DFT results

| crystal | symmetry | system | method | surface energy [J/m2] |
|---|---|---|---|---|
| orthorhombic Ca3Zr2O7 | Cmcm, No. 63 | (110) slab, Ca termination above ZrO4 | DFT-r2SCAN | 1.7 |
| YPd2Bi | Fm-3m | (111) surface, ending in half a plane of Bi over Pd | DFT-r2SCAN | 1.0 |
| trigonal BaSn2 | P-3m1, No. 164 | (10-11) slab, Sn termination above Ba | DFT-r2SCAN | 0.6 |
| CuNbO3F | P-1 | (001) surface, ending in O over F | DFT-r2SCAN | 0.9 |
| tetragonal cadmium silicon arsenide (CdSiAs2) | P-4m2, No. 115 | (001) slab, half a layer of Cd termination above As | DFT-r2SCAN | 0.6 |
| tetragonal LaPt2In7 | I4/mmm, No. 139 | (101) slab, half a layer of In termination above In and In | DFT-r2SCAN | 0.9 |
| orthorhombic Sr3MgGe2 | Ibam, No. 72 | (121) slab, Sr termination above Sr | DFT-r2SCAN | 0.6 |
| vendidaite (Al2(SO4)(OH)3Cl·6H2O) | - | (31-1) slab, H (out of O2H3) termination above 2 H, half a layer of O, H, O2H2 (out of O2H3) and OH | r2SCAN+rVV10 | 0.5 |
| super-Cmcm indium antimonide | - | (001) slab, Sb termination above In | r2SCAN+rVV10 | 0.5 |
| CsCl-type zirconium cobalt | - | (111) slab, half a layer of Zr termination above Co | DFT-r2SCAN | 2.3 |
| hexagonal Yb2Pb | P6_3/mmc, No. 194 | (10-10) slab, half a layer of Yb termination above YbPb | DFT-r2SCAN | 0.9 |
| monoclinic hafnium selenite (Hf(SeO3)2) | P2_1/c, No. 14 | (10-2) slab, O termination above O and O | DFT-r2SCAN | 0.6 |
| hexagonal Pt3In2 | P6_3/mmc, No. 194 | (10-11) slab, PtIn termination above Pt3In2 | DFT-r2SCAN | 1.3 |
| CmPt2 | Fd-3m | (111) surface, ending in half a plane of Pt over Cm | DFT-r2SCAN | 1.6 |
| orthorhombic TmOsB4 | Pbam, No. 55 | (100) slab, B (out of TmOsB) termination above B, TmOs (out of TmOsB) and B | DFT-r2SCAN | 3.1 |
| orthorhombic ordered Ta0.2Nb0.8C | Immm, No. 71 | (105) slab, TaNb4C5 termination above TaNb4C5 | DFT-r2SCAN | 1.6 |